Computed values

| Compound | Space group | Method | Result |
|---|---|---|---|
| Sc₂Ru₂Ga | Immm | r2SCAN | orbital-resolved DOS at EF for Sc 3d (eV⁻¹ per Sc atom) 0.37; orbital-resolved DOS at EF for Ru 4d (eV⁻¹ per Ru atom) 0.69; orbital-resolved DOS at EF for Ga 4s (eV⁻¹ per Ga atom) 0.037; orbital-resolved DOS at EF for Ga 4p (eV⁻¹ per Ga atom) 0.30 |
| Y₃C₂Bi | P6₃/mmc | r2SCAN | orbital-resolved DOS at EF for Y 4d (eV⁻¹ per Y atom) 0.37; orbital-resolved DOS at EF for C 2p (eV⁻¹ per C atom) 1.01; orbital-resolved DOS at EF for Bi 6s (eV⁻¹ per Bi atom) 0.018; orbital-resolved DOS at EF for Bi 6p (eV⁻¹ per Bi atom) 0.41 |
| Ir₂HfSi | Cmcm | r2SCAN | orbital-resolved DOS at EF for Ir 5d (eV⁻¹ per Ir atom) 0.70; orbital-resolved DOS at EF for Hf 5d (eV⁻¹ per Hf atom) 0.46; orbital-resolved DOS at EF for Si 3p (eV⁻¹ per Si atom) 0.20 |
| BaCu₅ZnP₂ | P4/mmm | r2SCAN | orbital-resolved DOS at EF for Ba 5d (eV⁻¹ per Ba atom) 0.18; orbital-resolved DOS at EF for Cu 3d (eV⁻¹ per Cu atom) 0.076; orbital-resolved DOS at EF for Zn 3d (eV⁻¹ per Zn atom) 0.002; orbital-resolved DOS at EF for P 3p (eV⁻¹ per P atom) 0.25 |